First-principles data

trigonal InGa2PBi2 (P3m1, #156) was studied in PET-OMat-S (machine-learned potential), where its compression modulus equals 38 GPa.
Within PET-OMAD-S (machine-learned potential), rhombohedral CuScTe2 (R-3m, #166) is found to have a compression modulus of 65 GPa.
In the lab, WSi2 (I4/mmm) shows a bulk modulus of 222 GPa. Within DFT (LDA), alpha-tungsten disilicide is found to have a compression modulus of 243 GPa.
Within GFN1-xTB (tight binding), trigonal In6PN5 (P31m, #157) is found to have a compression modulus of 73 GPa.
Within MACE-MPA-0 (machine-learned potential), Mn4Se3Te (Pmm2) is found to have a compression modulus of 49 GPa.
Within MACE-MPA-0 (machine-learned potential), orthorhombic La2Ag3Pd3Al4 (Amm2, #38) is found to have a compression modulus of 84 GPa.
monoclinic CaCdI4 (C2/m, #12) was studied in PBEsol+D3, where its compression modulus equals 24 GPa.
Within GFN1-xTB (tight binding), trigonal In3PAs2 (P3m1, #156) is found to have a compression modulus of 57 GPa.
Experiment gives Co (Fm-3m) a bulk modulus of 187 GPa (fcc). cubic cobalt (Co) (Fm-3m, #225) was studied in SevenNet-l3i5 (machine-learned potential), where its compression modulus equals 100 GPa.
Within vdW-DF-cx, tetragonal Pb2GeSn (P-4m2, #115) is found to have a compression modulus of 37 GPa.
marcasite-type ruthenium diantimonide was studied in DFT-PBE, where its compression modulus equals 116 GPa.
Within MACE-MPA-0 (machine-learned potential), half-Heusler TiNiSi is found to have a compression modulus of 142 GPa.
Within PET-OMAD-S+D3(BJ) (machine-learned potential), tetragonal CuAlSi2N4 (I-4, #82) is found to have a compression modulus of 235 GPa.
Experiment gives Cu (Fm-3m) a bulk modulus of 140 GPa (fcc). Within DFT-PBEsol, Cu (Fm-3m) is found to have a compression modulus of 166 GPa.
cubic CoGaAl (F-43m, #216) was studied in DFT-r2SCAN, where its compression modulus equals 131 GPa.
Pb2TiSnO6 (Fm-3m) was studied in DFT-PBEsol, where its compression modulus equals 172 GPa.
Within PET-MAD-S 1.6 (machine-learned potential), cubic LiPbH3 (Pm-3m, #221) is found to have a compression modulus of 48 GPa.
In the lab, WO3 (P21/c) shows a bulk modulus of 27 GPa. Within DFT-PBE, hexagonal WO3 (P6/mmm) is found to have a compression modulus of 178 GPa.
tetragonal LaPdSb2 (P4/nmm, #129) (using the LaAgSb2 cell parameters) was studied in DFT-PBEsol, where its compression modulus equals 65 GPa.
Within PET-MAD-S 1.6 (machine-learned potential), trigonal GeSi4C5 (P3m1, #156) is found to have a compression modulus of 203 GPa.
Within PET-MAD-S 1.6 (machine-learned potential), Cs3ClBr2 (P-6m2) is found to have a compression modulus of 12 GPa.
In the lab, Ti (P63/mmc) shows a bulk modulus of 110 GPa (polycrystal, 99.0% Ti, annealed bar). face-centered cubic titanium was studied in DFT-PBEsol, where its compression modulus equals 115 GPa.
Within MACE-MPA-0 (machine-learned potential), Mo2Fe2NiSi4 (P3m1) is found to have a compression modulus of 164 GPa.
IrO2 (Pa-3) was studied in DFT-r2SCAN, where its compression modulus equals 327 GPa.